With PBEsol+DMFT, we obtain for tetragonal Fe7N2Zn (I4/mmm) a largest long-lived d-shell local moment in the paramagnetic state of 2.683 μ_B and a maximum instantaneous local moment of a d shell of 2.825 μ_B.

With PBEsol+DMFT, we obtain for tetragonal NiRu2W (P4/mmm) (+1% strain applied along the [001] axis) a largest long-lived d-shell local moment in the paramagnetic state of 0.113 μ_B, a maximum instantaneous local moment of a d shell of 1.530 μ_B and a ratio of the quasiparticle effective mass to the band mass of 1.217.